DFT results

r2SCAN with HSE06 band edges gives iron incorporated on the scandium sublattice in strontium scandium aluminum oxide (Sr6Sc2Al4O15) [C2, monoclinic] (remark: further charges may be stable) an ε(-/3-) − E_v of 5.54 eV and an E_c − ε(-/3-) of 0.24 eV.
r2SCAN with HSE06 band edges predicts that a missing calcium atom in titanite (CaTiSiO5) [C2/c, monoclinic] has an ε(+/-) − E_v of 1.21 eV, an E_c − ε(+/-) of 3.48 eV, an ε(-/2-) − E_v of 1.26 eV and an E_c − ε(-/2-) of 3.43 eV.
r²SCAN predicts that the (11-20) ordered ZnSe0.75S0.25 surface [R3m, rhombohedral] (Zn4Se3S termination above Zn4Se3S) has a mean tensile surface stress (τ_11 + τ_22)/2 of 0.3 N/m.
r2SCAN+U gives the (100) surface of TiV2O4 [Fd-3m] (ending in V2O4 over Ti, from the bulk band edges) a VBM depth below vacuum of 3.67 eV.